Computed values

DFT (r2SCAN) predicts that the Ni_Ti–V_Ti complex in rocksalt titanium nitride (Fm3̄m) (in the lowest form on its migration path) (remark: not checked against measurements) has a trace of the relaxation volume tensor of -2.4 Å³. optB88-vdW//rev-vdW-DF2 predicts that the reaction CH₃C(O)CC(CH₃)O* → CH₃CCC(CH₃)O* + O* on Al/Rh-terminated RhAl(110) precovered with 5.9 O per nm² (1.01 nm² cell) (remark: the same calculation in rev-vdW-DF2 missed its lab check on clean surfaces' barriers; the surface itself rearranges) has an activation energy from the adsorbed reactant of 0.65 eV, a transition-state energy relative to the separately adsorbed products of 1.11 eV and a coverage-induced shift of the transition-state energy from its clean-surface value, both relative to the gas phase of -0.09 eV. LDA + Kubo-Greenwood on PBEsol geometries gives randomly distributed substitutional Si on Al sites in cubic nickel monoaluminide (NiAl) (Pm3̄m) (6.1 per 100 lattice sites, or 12% of the Al sites, atoms at rest, averaged over directions) a ρ_res of 3.5 μΩ·cm and a concentration-normalised residual resistivity of the defects of 0.57 μΩ cm per % of sites. LAK with a full core hole on r2SCAN geometries gives an O atom (of a hydroxyl; neighbours Zn at 1.95 Å (which has 4 O), Zn at 1.97 Å (4 O), Zn at 2.03 Å (4 O); H at 1.028 Å; 1.03 Å from the defect) at interstitial H (charge +1; as a hydroxyl; nearest metals Zn at 2.3 Å, Zn at 2.4 Å, Zn at 2.6 Å, Zn at 2.6 Å and Zn at 2.6 Å) in amorphous indium zinc oxide with an atomic In:Zn ratio of 1:2 (1 eV broadening, energy scale calibrated to ZnO's measured peak) (remark: such values missed their lab check; a learned potential made the glass) a rising-edge energy at 0.25 Mb in the O K-edge absorption spectrum of 533.67 eV, an O K-edge XAS centroid (528–548 eV) of 539.70 eV, a X-ray absorption peak energy E_p (O K edge, 1st of 2 peaks) of 537.0 eV and an energy of the 2nd of 2 peaks in the O K-edge XANES of 539.7 eV.